Zr3Cr2C2N3 [I4mm] was studied in M06-SX, where its net moment equals 0.6 μB/atom.
Au$_{3}$O$_{4}$P [P$\bar{4}$3m, #215] was studied in MS0, where its density of states within about 0.2 eV of the Fermi level equals 0.285 states/eV per atom.